First-principles data

At the DFT (PBEsol) level, Fr2 H4 Pt1 (I4/mmm, no. 139) shows a bulk modulus of 14 GPa.